Calculated properties

When CrSn in P212121 is calculated with r2SCAN, the length of lattice vector a is 5.358 Å, the unit-cell edge length b is 5.424 Å, the c is 5.455 Å, the ρ is 7.153 g/cm^3 and the mean NN distance is 2.767 Å.
When Ag2HgGeSOTe2 in P1 (-1% biaxial strain in the (001) plane) is calculated with PBEsol, the length of lattice vector a is 5.141 Å, the unit-cell edge length b is 5.885 Å, the c is 6.930 Å, the ρ is 7.162 g/cm^3, the mean NN distance is 2.291 Å and the d_min(Ag–first shell) is 2.418 Å.
We ran HSE06 on Cd₄MgHgBe₂Te₈ in #44 and found that its length of lattice vector a is 8.875 Å, its unit-cell edge length b is 8.942 Å, its c is 12.72 Å, its ρ is 5.638 g/cm^3, its mean NN distance is 2.637 Å and its d_min(Te–first shell) is 2.487 Å.
When Ta2MnPd9 in I4/mmm is calculated with r2SCAN (remark: not the ground state), the length of lattice vector a is 5.547 Å, the c is 23.54 Å, the ρ is 12.61 g/cm^3, the mean NN distance is 2.751 Å, the d_min(Pd–first shell) is 2.739 Å and the first-shell Pd bond distance (max.) is 2.827 Å.
We ran HSE06 on LaYO₃ in #74 and found that its length of lattice vector a is 5.996 Å, its unit-cell edge length b is 8.675 Å, its c is 5.906 Å, its ρ is 5.963 g/cm^3, its mean NN distance is 2.256 Å and its d_min(La–first shell) is 2.311 Å.
When Pt2CoNiAl6 in Pm (+3% biaxial strain in the (001) plane) is calculated with r2SCAN, the length of lattice vector a is 5.206 Å, the unit-cell edge length b is 4.219 Å, the c is 6.952 Å, the ρ is 7.283 g/cm^3, the mean NN distance is 2.462 Å and the d_min(Pt–first shell) is 2.514 Å.
When Zn₂OCl₂ in #70 (+1% uniaxial strain parallel to [001]) is calculated with HSE06, the length of lattice vector a is 6.581 Å, the unit-cell edge length b is 9.966 Å, the c is 10.63 Å, the ρ is 4.147 g/cm^3, the mean NN distance is 2.177 Å and the d_min(Cl–first shell) is 2.444 Å.
When Pd₁₀InHgSe₂ in #139 (+1% (001) biaxial strain) is calculated with r2SCAN, the length of lattice vector a is 5.787 Å, the c is 13.96 Å, the ρ is 10.92 g/cm^3, the mean NN distance is 2.631 Å, the d_min(Pd–first shell) is 2.546 Å and the first-shell Pd bond distance (max.) is 3.030 Å.